According to hybrid DFT (HSE06), monoclinic Sb2SeS2 (#12) has an electronic dielectric constant of 10.0, an index of refraction (n) of 3.17, an optical anisotropy Δn of 1.179, a reflectivity below the band gap of 0.270 and an electronic contribution to the polarizability of 23.8 Å³ per formula unit.

According to hybrid DFT (HSE06), triclinic Ga2ZnTe2S2 (#1) has an electronic dielectric constant of 6.99, an index of refraction (n) of 2.64, an optical anisotropy Δn of 0.161, a reflectivity below the band gap of 0.203 and an electronic contribution to the polarizability of 28.1 Å³ per formula unit.

At the r2SCAN and r2SCAN+rVV10 level, trigonal GaSiTe3 (#162) shows an electronic dielectric constant of 13.3, a lattice contribution to the static dielectric constant of 9.15, an index of refraction (n) of 3.64, an optical anisotropy Δn of 0.894, a reflectivity below the band gap of 0.324 and an electronic contribution to the polarizability of 28.0 Å³ per formula unit.

According to DFT (r2SCAN), orthorhombic AlTl2F5 (#63) has an electronic dielectric constant of 2.64, a lattice contribution to the static dielectric constant of 16.9, an index of refraction (n) of 1.62, an optical anisotropy Δn of 0.082, a reflectivity below the band gap of 0.056 and an electronic contribution to the polarizability of 12.2 Å³ per formula unit.

According to DFT (r2SCAN), orthorhombic InLaBa2O5 (#36) has an electronic dielectric constant of 4.15, a lattice contribution to the static dielectric constant of 16.1, an index of refraction (n) of 2.04, an optical anisotropy Δn of 0.089, a reflectivity below the band gap of 0.117 and an electronic contribution to the polarizability of 19.3 Å³ per formula unit.

According to r2SCAN and r2SCAN+rVV10, monoclinic SbAsSe3 (#11) (remark: has imaginary modes) has an electronic dielectric constant of 18.1, an index of refraction (n) of 4.26, an optical anisotropy Δn of 1.253, a reflectivity below the band gap of 0.384, an electronic contribution to the polarizability of 26.4 Å³ per formula unit and a wavenumber of the highest-lying longitudinal polar phonon of 257 cm-1.

According to hybrid DFT (HSE06), gamma-lithium iron dioxide has an electronic dielectric constant of 5.06, an index of refraction (n) of 2.25, an optical anisotropy Δn of 0.134, a reflectivity below the band gap of 0.148 and an electronic contribution to the polarizability of 4.91 Å³ per formula unit. As measured, LiFeO2 (phase not stated) has a refractive index of 2.14 (at 589 nm).

According to hybrid DFT (HSE06), CsCl-type caesium auride (#221) has an electronic dielectric constant of 5.21, an index of refraction (n) of 2.28, an optical anisotropy Δn of 0.000, a reflectivity below the band gap of 0.153 and an electronic contribution to the polarizability of 10.9 Å³ per formula unit.

According to hybrid DFT (HSE06), orthorhombic Ga3In2P3S3 (#25) has an electronic dielectric constant of 6.89, an index of refraction (n) of 2.63, an optical anisotropy Δn of 0.035, a reflectivity below the band gap of 0.201 and an electronic contribution to the polarizability of 40.4 Å³ per formula unit.

At the hybrid DFT (HSE06) level, monoclinic Ag2GeF7 (#15) shows an electronic dielectric constant of 3.06, an index of refraction (n) of 1.75, an optical anisotropy Δn of 0.805, a reflectivity below the band gap of 0.074 and an electronic contribution to the polarizability of 15.7 Å³ per formula unit.

According to r2SCAN and HSE06, triclinic BaCuSe2O8 (#2) has an electronic dielectric constant of 3.11, a lattice contribution to the static dielectric constant of 5.45, an index of refraction (n) of 1.76, an optical anisotropy Δn of 0.100, a reflectivity below the band gap of 0.076 and an electronic contribution to the polarizability of 16.4 Å³ per formula unit.

According to hybrid DFT (HSE06), tetragonal HfCaLi2F8 (#82) has an electronic dielectric constant of 2.17, an index of refraction (n) of 1.47, an optical anisotropy Δn of 0.019, a reflectivity below the band gap of 0.036 and an electronic contribution to the polarizability of 9.09 Å³ per formula unit.

At the hybrid DFT (HSE06) level, tetragonal Mo2WO6 (#136) shows an electronic dielectric constant of 7.73, an index of refraction (n) of 2.78, an optical anisotropy Δn of 0.048, a reflectivity below the band gap of 0.222 and an electronic contribution to the polarizability of 17.6 Å³ per formula unit.

At the hybrid DFT (HSE06) level, Ba2Fe3O8 (P-1) shows an electronic dielectric constant of 5.39, an index of refraction (n) of 2.32, an optical anisotropy Δn of 0.728, a reflectivity below the band gap of 0.158 and an electronic contribution to the polarizability of 25.9 Å³ per formula unit.

At the r2SCAN+U and HSE06 level, monoclinic nickel(II) metavanadate (#15) shows an electronic dielectric constant of 4.09, a lattice contribution to the static dielectric constant of 4.43, an index of refraction (n) of 2.02, an optical anisotropy Δn of 0.090, a reflectivity below the band gap of 0.114 and an electronic contribution to the polarizability of 14.3 Å³ per formula unit.

At the r2SCAN and HSE06 level, trigonal IrAlInO6 (#163) shows an electronic dielectric constant of 6.77, a lattice contribution to the static dielectric constant of 10.8, an index of refraction (n) of 2.60, an optical anisotropy Δn of 0.256, a reflectivity below the band gap of 0.198 and an electronic contribution to the polarizability of 15.4 Å³ per formula unit.